Computed values

| compound | symmetry | case | theory | remark | result |
|---|---|---|---|---|---|
| NbAl₃ | I4/mmm | N interstitial migration, direction of maximum diffusivity, which lies in the (001) plane | r²SCAN + harmonic transition-state theory | not checked against measurements | log10 of the diffusivity in m²/s (100 °C) -22.6; log10 of the diffusivity in m²/s (400 °C) -15.2; log10 of the diffusivity in m²/s (800 °C) -11.7; activation energy of diffusion (Arrhenius slope at 400 °C) 1.24 eV; log10 of the diffusion prefactor D0 in m²/s (400 °C) -5.9 |
| a-Ga-Zn-O (cation ratio Ga:Zn = 2:1) | - | Zn atom (bonded to 4 O; 2.53 Å from the defect) at interstitial H (charge -1; as a hydroxyl; nearest metals Ga at 2.5 Å, Zn at 2.5 Å, Zn at 2.5 Å, Zn at 2.6 Å and Ga at 2.7 Å) | HSE06 on r²SCAN geometries | such values missed their lab check; a learned potential made the glass; metals trap two of the electrons; includes a lasting rearrangement of the glass | quadrupole coupling C_Q of ⁶⁷Zn -21.4 MHz |
| heavily Sn-doped InAlP₂ (P-4m2) with 3.12% substitution on the Al sublattice (3.4×10²⁰ cm⁻³) | - | ordered alloy, periodic dopants in charge state q = 0, undoped lattice parameters from r2SCAN, w/o SOC | r²SCAN | not checked against measurements; its carriers are neither clearly free nor bound | shift of the valence band edge on doping (aligned at the host's cores) -0.012 eV; spectral weight kept by the valence band edge 99 %; share of the valence band edge on Sn 0.3 %; spin splitting of the valence band edge (minority minus majority) 0.006 eV; shift of the conduction band edge on doping (aligned at the host's cores) -0.016 eV; spectral weight kept by the conduction band edge 99 % |
| TiN | Fm3̄m | Ga interstitial migration | optB86b-vdW on r²SCAN geometries | not checked against measurements | migration barrier (in all three dimensions) 1.33 eV; solution energy at the highest saddle (against bulk Ga) 11.65 eV |
| monoclinic HfO₂ | P2₁/c | Agᵢ, charge +2, spin 1/2, about Ci symmetry, nucleus: O with 3 Hf at 2.02 to 2.13 Å, 4.68 Å from the atom with the most spin, mean of 2 alike | HSE06 | - | isotropic ¹⁷O hyperfine coupling a -1.52 MHz; axial ¹⁷O hyperfine coupling b (A∥ = a + 2b) -1.09 MHz; quadrupole coupling eQVzz/h of ¹⁷O -0.81 MHz; field-gradient asymmetry η 0.64; net spin on the atom (in its Voronoi cell) 0.006 electrons; net p spin on the atom (in its PAW sphere) 0.005 electrons |
| bare MgO(100) | - | C atom (in C5HF6O2; bonded to H and 2 C) of reacted hexafluoroacetylacetone (enol) (split into C5HF6O2 (on Mg) and H (on O)), coverage 0.71 per nm² | HSE06 ΔSCF on r²SCAN+rVV10 geometries | not checked against measurements; other products may be lower; less sure, as electrons probably drifted into a level that the hole pulls down | core-level C 1s binding-energy shift (relative to C bonded to H and 2 C in gaseous Hhfac) -2.33 eV |
| single F atom inserted into amorphous Hf₄₁Si₁₁N₄₈ | - | average over simulation cells, zero-point energy not included | RPBE on rescaled r²SCAN geometries | not checked against measurements; a most stable site has a host atom moved to another place, and a lower one may have been missed; for H in metallic glasses such barriers are mostly above the measured ones; a learned potential made the glass | activation energy of diffusion 2.56 eV |
| Cl adatom on Nb-precovered, Si-terminated NbSi₂(101̄2) (16.9 Nb/nm²) | - | simulation cell of 1.53 nm² in the surface plane | rev-vdW-DF2 | this method missed its lab check on clean surfaces; the surface itself rearranges; the layer rearranges into a lower form than its reference; an adsorbed state may be short-lived; the layer is metastable | adsorption energy (negative if bound) -4.99 eV; change in adsorption energy from the clean surface (positive if weaker) -1.26 eV |
| F added to a regular Si-Si bond near the interface of SiO₂ on unstrained Si₀.₅Ge₀.₅(001) | - | within Si₀.₅Ge₀.₅, 0.7 Å from interface no. 2 | HSE06 | one site in one model; the passivant doesn't stay bonded at the defect | net spin moment (charge state -1) 0.00 μB; length of the F atom's shortest bond, to Si (charge state -1) 1.696 Å; intrinsic atomic orbital (IAO) charge of the F atom (charge state -1) -0.60 e |
| Al diffusion along the Σ5 (001) twist grain boundary in fcc Cu | - | - | RPBE | the same calculation in r2SCAN missed its lab check | energy of the substitutional Al above the most stable state of Al there 0.00 eV; energy of the pair of substitutional Al and a vacancy on Cu sites above the most stable state of Al there 0.46 eV |
| bare NiAl(110) | - | ordered monolayer of the carboxylic acid C12H24O2 (R-COOH → RCOO* + ½ H2, R = undecyl), 3.46 molecules per nm², 2 per cell | optB88-vdW on rev-vdW-DF2 geometries | not checked against measurements | reaction energy per molecule (from the uncoated surface and the gas, negative if favourable) -2.78 eV |
| ZrSiO₄ | I4₁/amd | N_O–P_Si center, charge -2, atom: Zr with 7 O at 2.05 to 2.44 Å and 1 N at 2.16 Å, 2.2 Å from the defect | r²SCAN | - | Bader charge of Zr (ground state) 2.70 e; change in the Bader charge of Zr (from the perfect crystal) -0.05 e |
| Ge₄SeS₃ | P1̄ | Liᵢ, chemically ordered alloy, elemental reservoirs (Δμi = 0 for all species) | rev-vdW-DF2 with HSE06 band edges | a lower state may be missing; not checked against measurements | formation energy with Fermi level in mid gap -0.70 eV; most stable charge with Fermi level in mid gap 1 e |
| the reaction Al(iPr-amd)(C2H5)2* → Al(C2H5)2* + iPr-amd* on Al-terminated Ni2Al3(10-11) | - | iPr-amd: N,N'-diisopropylacetamidinate | harmonic transition-state theory on r²SCAN+rVV10//rev-vdW-DF2 | the same calculation in rev-vdW-DF2 missed its lab check on barriers; no saddle was found on the path | log10 of the forward rate constant in s⁻¹ (200 °C) 6.1; log10 of the forward rate constant in s⁻¹ (300 °C) 7.7; log10 of the forward rate constant in s⁻¹ (400 °C) 8.9; log10 of the backward rate constant in s⁻¹ (300 °C, per site at unit coverages) 0.6; log10 of the reaction probability per collision from the gas (300 °C) 0.0 |
| the aqueous cleavage of the Si-N bond of Si(NHSiH3)2(NH2)-NHSiH3 (a cluster model of silicon nitride) by HF with H3PO4 | - | 3 further explicit waters, etchant at 1 mol/L, its parts already together, associative path | ωB97M-V/SMD//B3LYP-D4 | this method missed its lab check | Gibbs energy of the reactant complex relative to the separated reactants (25 °C) -6.9 kJ/mol; Gibbs energy of the first transition state relative to the separated reactants (Si-F forms and H transfer, 25 °C) 22.0 kJ/mol; Gibbs energy of the first intermediate relative to the separated reactants (adduct, 25 °C) -45.5 kJ/mol; Gibbs energy of the second transition state relative to the separated reactants (H transfer, 25 °C) -42.2 kJ/mol; Gibbs energy of the second intermediate relative to the separated reactants (adduct, 25 °C) -45.5 kJ/mol; Gibbs energy of the third transition state relative to the separated reactants (Si-N breaks, 25 °C) -27.1 kJ/mol |
| C_Si near the 4H-SiC(11̄00)/SiO₂ interface | - | 0.3 Å deep in the a-SiO₂ layer measured from interface 1, bonded to 1 C and 3 O | r²SCAN | one site in one model; one charge is only metastable; the same calculation in HSE06 missed its lab check | transition level above valence band of 4H-SiC (+1/0) -0.80 eV |
| HCN adsorbed on Al/Cu-terminated η2-CuAl(001) (axes b < c < a) | - | - | r²SCAN+rVV10//rev-vdW-DF2 | the same calculation in rev-vdW-DF2 missed its lab check | adsorption energy (negative if bound) -1.35 eV; formation energy (against CH4(g), NH3(g) and H2(g)) 2.23 eV |
| adsorbed H₂O₂ → adsorbed OOH + adsorbed H on Ir(111) bearing 2.5 Me-amd ligands per nm² | - | 1.61 nm² cell, Me-amd: N,N'-dimethylacetamidinate | harmonic transition-state theory on optB88-vdW//rev-vdW-DF2 | the same calculation in rev-vdW-DF2 missed its lab check on clean surfaces' barriers | log10 of the forward rate constant in s⁻¹ (200 °C) 8.4; log10 of the forward rate constant in s⁻¹ (300 °C) 9.0; log10 of the forward rate constant in s⁻¹ (400 °C) 9.4 |
| Zn(C₂H₅)₂ on N(CH₃)₂/Mo(110) at a precoverage of 3.6 N(CH₃)₂/nm² | - | simulation cell of 1.12 nm² in the surface plane | r²SCAN+rVV10//rev-vdW-DF2 | the same calculation in rev-vdW-DF2 missed its lab check on clean surfaces; the layer rearranges into a higher form than its reference, and a lower one may exist; an adsorbed state may be short-lived | adsorption energy (negative if bound) -0.83 eV |
| inward diffusion of H at the Si-terminated TaSi2(10-12) surface | - | 1.0 H atoms/nm², from its most stable site up to 2.15 Å deep to that 2.15 to 4.3 Å deep | rev-vdW-DF2 | not checked against measurements; not the effective barrier, as the route passes a lower minimum that would trap the atom | energy of the saddle point relative to the starting site (without zero-point energy) 0.48 eV |
| Ge(111), with one H on each top Ge atom | - | band of the symmetric C-H stretch of CH3 bonded to Si (3 modes per cell) at the reacting site after the step Ge-H* + SiMe3(NMe2) → Ge-SiMe3* + HNMe2, 1.2 nm² cell | rev-vdW-DF2 | the product may have lower forms | harmonic wavenumber (intensity-weighted mean) 2928 cm-1 |
| Ni-decorated Σ3(111)/[11̄0] coherent twin GB in fcc-Al | - | on Al sites, solute coverage 2.89 atoms/nm² | PBEsol + Landauer transport | the same calculation in r2SCAN missed its lab check on pure metals' clean boundaries; the solute hardly binds there; the solute's site lies off the boundary plane; may not be converged | specific resistance added to the clean boundary's 0.077 fΩ m²; specific resistance 0.209 fΩ m²; mean electron reflection probability 23.5 %; Landauer conductance per area 1.126 ×10¹⁵ S/m² |
| bare C54-phase TiSi₂(001) | - | surface Ti atom (bonded to 8 Si, and to N of the adsorbate; 0.1 Å above the adsorbate-free surface's top heavy atom) beside intact adsorbed MeNH2, coverage 0.64 × 10¹⁴ cm⁻² | r²SCAN ΔSCF on r²SCAN+rVV10 geometries | its lab check passed, but had no case like this; the thin slab distorts; the surface is metastable, as it has a lower form; its calibration, in a metal, may not carry over | core-level Ti 2p3/2 binding energy (from the Fermi level, calibrated to one measured line) 454.02 eV |
| IrO₂ | P4₂/mnm | Fe solute, element-rich limits at μi = μi(pure element) or where a vacancy formation energy reaches zero, other compounds neglected | optB86b-vdW on r²SCAN geometries | not checked against measurements | equilibrium activation energy of diffusion as an interstitial, from its most stable site (Ir-rich) 3.66 eV; equilibrium activation energy of diffusion as an interstitial, from its most stable site (O-rich) 6.50 eV |